Compound	Space group	Case	Functional	Remark	²⁹Si a_iso [MHz]	b(²⁹Si) (A∥ = a + 2b) [MHz]
diamond cubic Si	Fd-3m	B on Si's site next to interstitial Co, charge 0, spin 1, about C3v symmetry, nucleus: Si with 4 Si at 2.36 to 2.41 Å and 1 Co at 2.44 Å, 2.44 Å from the atom with the most spin, mean of 3 alike	PBEsol on HSE06 geometries	the isotropic part lacks core polarization	-5.54	1.89